Within r²SCAN, Na4TlF5 (space group C2/m) is found to have an electric field gradient Vzz at Tl of -7.37 ×10²¹ V/m² and an EFG asymmetry parameter η at the Tl site of 0.28.

Within r2SCAN+rVV10, CsAgSnBr6 (space group P312) is found to have an electric field gradient Vzz at Cs of -5.65 ×10²¹ V/m², an EFG asymmetry parameter η at the Cs site of 0.00, a magnitude of CQ(Cs) of 0.468 MHz, a highest Cs NQR frequency of 0.100 MHz, an electric field gradient Vzz at Ag of 1.58 ×10²¹ V/m² and an EFG asymmetry parameter η at the Ag site of 0.00.

Within r2SCAN+rVV10, UIBrF (space group R3m) is found to have an electric field gradient Vzz at I of 6.79 ×10²¹ V/m², an EFG asymmetry parameter η at the I site of 0.12, a magnitude of CQ(I) of 113 MHz, a highest I NQR frequency of 33.8 MHz, an electric field gradient Vzz at Br of 2.26 ×10²¹ V/m² and an EFG asymmetry parameter η at the Br site of 0.23.

Within r²SCAN, La10Ga3Bi3 (space group P-62m) is found to have an electric field gradient Vzz at Ga of -4.98 ×10²¹ V/m², an EFG asymmetry parameter η at the Ga site of 0.75, a magnitude of CQ(Ga) of 20.6 MHz, a highest Ga NQR frequency of 11.2 MHz, an electric field gradient Vzz at Bi of 22.7 ×10²¹ V/m² and an EFG asymmetry parameter η at the Bi site of 0.44.

Within r²SCAN, K2InCl5·H2O (space group Pnma) is found to have an electric field gradient Vzz at K of 0.90 ×10²¹ V/m², an EFG asymmetry parameter η at the K site of 0.39, a magnitude of CQ(K) of 1.31 MHz, a highest K NQR frequency of 0.673 MHz, an electric field gradient Vzz at In of -0.94 ×10²¹ V/m² and an EFG asymmetry parameter η at the In site of 0.19.

Within r²SCAN, TiPd3Pt6 (space group P21/m) is found to have an electric field gradient Vzz at Ti of -1.09 ×10²¹ V/m², an EFG asymmetry parameter η at the Ti site of 0.93, a magnitude of CQ(Ti) of 6.50 MHz and a highest Ti NQR frequency of 1.26 MHz.

Within r²SCAN, IrAuZn2 (space group Cmmm) is found to have an electric field gradient Vzz at Zn of 4.85 ×10²¹ V/m², an EFG asymmetry parameter η at the Zn site of 0.98, a magnitude of CQ(Zn) of 14.3 MHz and a highest Zn NQR frequency of 3.80 MHz.

Within r2SCAN+rVV10, C7H7Br (space group P21) is found to have an electric field gradient Vzz at Br of 69.8 ×10²¹ V/m², an EFG asymmetry parameter η at the Br site of 0.02, a magnitude of CQ(Br) of 521 MHz and a highest Br NQR frequency of 260 MHz.

CrRhPt2 (space group I-4m2) was studied in r²SCAN, where its electric field gradient Vzz at Cr equals 0.20 ×10²¹ V/m², its EFG asymmetry parameter η at the Cr site equals 0.00, its magnitude of CQ(Cr) equals 0.714 MHz, its highest Cr NQR frequency equals 0.357 MHz, its electric field gradient Vzz at Rh equals 1.19 ×10²¹ V/m² and its EFG asymmetry parameter η at the Rh site equals 0.00.

Within r2SCAN+rVV10, C10H18N8S2 (space group C2/c) is found to have an electric field gradient Vzz at S of -23.1 ×10²¹ V/m², an EFG asymmetry parameter η at the S site of 0.85, a magnitude of CQ(S) of 38.8 MHz and a highest S NQR frequency of 21.6 MHz.

Within r²SCAN, SrPdGe (space group P21/c) is found to have an electric field gradient Vzz at Sr of 1.93 ×10²¹ V/m², an EFG asymmetry parameter η at the Sr site of 0.96, a magnitude of CQ(Sr) of 14.2 MHz, a highest Sr NQR frequency of 2.19 MHz, an electric field gradient Vzz at Pd of 10.2 ×10²¹ V/m² and an EFG asymmetry parameter η at the Pd site of 0.37.

Within r²SCAN, bixbyite aluminium oxide (space group Ia-3) is found to have an electric field gradient Vzz at O of -2.50 ×10²¹ V/m², an EFG asymmetry parameter η at the O site of 0.45, a magnitude of CQ(O) of 1.55 MHz and a highest O NQR frequency of 0.448 MHz.